Simulation summary

DFT-r2SCAN gives Gd2YMg3Rh2Pd in Amm2, No. 38 a volume of 21.1 Å³ per atom.
r²SCAN + SOC predicts that C5H6Cl2GaN in P-1, No. 2 has a valence spin splitting of 0.00 meV, a valence spin splitting coefficient α of 0.00 eV Å, a conduction spin splitting of 0.00 meV and a conduction spin splitting coefficient α of 0.00 eV Å.
r²SCAN+rVV10 predicts that C4H12N6O4S2 in C2/c, No. 15 has an electron mass (along c) of 3.1 m_e and an electron mass (along b) of 3.8 m_e.
DFT-r2SCAN gives Ta5NbRu6 in Immm a reflectance (450 nm) of 59 %, a reflectance (550 nm) of 56 %, a reflectance (633 nm) of 56 % and a reflectance (650 nm) of 57 %.
r²SCAN+rVV10 predicts that C2H10Cl4N2Zn in P212121, No. 19 has a formation energy of -0.66 eV per atom.
DFT-r2SCAN gives Na5BrCl4 in R-3m a field gradient Vzz (Br) of 3.83 ×10²¹ V/m², a field gradient's asymmetry (Br) of 0.00, a quadrupole coupling size (Br) of 28.6 MHz and a highest NQR line (Br) of 14.3 MHz.
r²SCAN+rVV10 gives Ba4CaLa3Te8 in R-3m, No. 166 an interband ε2 (3 eV) of 2.9 and an interband ε2 (5 eV) of 7.3.
DFT-r2SCAN predicts that FeNi in C2/m, No. 12 has a reflectance (450 nm) of 59 %, a reflectance (550 nm) of 62 %, a reflectance (633 nm) of 64 % and a reflectance (650 nm) of 64 %.